Crystal  System  Theory  Remark  Result
GaN(10-10) with one F on each top Ga and one H on each top N, after 1.0 N per nm² are each replaced by 3 F  reaction N(surface) + 3/2 F2(g) → 3 F(surface) + 1/2 N2(g), A = 0.99 nm² per surface cell  RPBE//r2SCAN+rVV10  not checked against measurements; a rebuilt layer, which a real surface needn't reach  cumulative average reaction energy up to this coverage, starting from zero -7.59 eV
7.5 I/nm² adsorbed on the initially bare 4H-SiC (11-20) surface  reaction 1/2 I2(g) → I(surface), A = 1.07 nm² per surface cell  HSE06//r2SCAN+rVV10  r2SCAN+rVV10 missed its lab check on metals  cumulative average reaction energy up to this coverage, starting from zero -0.85 eV; avg. reaction energy, initial coverage 3.7 nm⁻², final coverage as stated -0.44 eV
F/Nb(110) with 3.3 F atoms nm⁻² adsorbed on the originally clean surface  reaction HF(g) → F(surface) + 1/2 H2(g), A = 0.92 nm² per surface cell  RPBE//r2SCAN+rVV10  r2SCAN+rVV10 missed its lab check  cumulative average reaction energy up to this coverage, starting from zero -1.70 eV
Ge(100)-(2×1), with one H on each dimer atom, after replacing 6.3 H per nm² by F  reaction H(surface) + HF(g) → F(surface) + H2(g), 1.28 nm² cell  (RPA+rSE)@PBEsol//r2SCAN+rVV10  r2SCAN+rVV10 missed its lab check on metals  cumulative average reaction energy up to this coverage, starting from zero -0.48 eV
initially bare NiSi(010), in the setting Pnma, whose b is the shortest axis, after adsorbing 14.2 N per nm²  reaction NH3(g) → N(surface) + 3/2 H2(g), 1.13 nm² cell  RPBE//r2SCAN+rVV10  not checked against measurements; a rebuilt layer, which a real surface needn't reach; the starting surface has a lower form  cumulative average reaction energy up to this coverage, starting from zero 0.50 eV
bare In0.5Ga0.5As(110) following chlorine adsorption, 4.1 × 10¹⁴ cm⁻² Cl added  reaction HCl(g) → Cl(surface) + 1/2 H2(g), A = 1.46 nm² per surface cell  r2SCAN+rVV10  this method missed its lab check on metals; a rebuilt layer, which a real surface needn't reach; the alloy is an ordered stand-in  cumulative average reaction energy up to this coverage, starting from zero -0.95 eV
originally adsorbate-free Si(111) in the (2×2) adatom/rest-atom reconstruction, with 15.6 Br nm⁻² added by adsorption  reaction Br(g) → Br(surface), A = 1.53 nm² per surface cell  HSE06//r2SCAN+rVV10  r2SCAN+rVV10 missed its lab check on metals; a rebuilt layer, which a real surface needn't reach  cumulative average reaction energy up to this coverage, starting from zero -2.50 eV
Cl/Rh(111) with 8.0 Cl atoms nm⁻² adsorbed on the originally clean surface  reaction 1/2 Cl2(g) → Cl(surface), A = 0.75 nm² per surface cell  rev-vdW-DF2//r2SCAN+rVV10  r2SCAN+rVV10 missed its lab check; r2SCAN+rVV10's magnetism here may be an artefact  cumulative average reaction energy up to this coverage, starting from zero -1.78 eV; avg. reaction energy, initial coverage 5.4 nm⁻², final coverage as stated -1.14 eV
bare ZrN(100) following sulfur adsorption, 7.2 × 10¹⁴ cm⁻² S added  reaction 1/2 S2(g) → S(surface), A = 0.84 nm² per surface cell  r2SCAN+rVV10  not checked against measurements; a rebuilt layer, which a real surface needn't reach; the slab may be too thin  cumulative average reaction energy up to this coverage, starting from zero -2.61 eV; avg. reaction energy, initial coverage 4.8 nm⁻², final coverage as stated -2.85 eV
originally bare (1-102) face of alpha-Al2O3 with 0.8 oxygen atoms removed per square nanometer and 2 Cl put in place of each  reaction O(surface) + 2 HCl(g) → 2 Cl(surface) + H2O(g), A = 1.22 nm² per surface cell  r2SCAN+rVV10  not checked against measurements  cumulative average reaction energy up to this coverage, starting from zero -1.14 eV
S/Ru(10-10) with 13.1 S atoms nm⁻² adsorbed on the originally clean surface  reaction H2S(g) → S(surface) + H2(g), A = 0.92 nm² per surface cell  r2SCAN+rVV10  this method missed its lab check; a rebuilt layer, which a real surface needn't reach; r2SCAN+rVV10's magnetism here may be an artefact  cumulative average reaction energy up to this coverage, starting from zero -1.67 eV
initially bare rutile GeO2(110), after adsorbing 2.8 HF per nm²  reaction HF(g) → HF(surface, split or whole), 1.07 nm² cell  HSE06//r2SCAN+rVV10  not checked against measurements; sensitive to the slab's thickness  cumulative average reaction energy up to this coverage, starting from zero -1.59 eV; avg. reaction energy, initial coverage 1.9 nm⁻², final coverage as stated -1.48 eV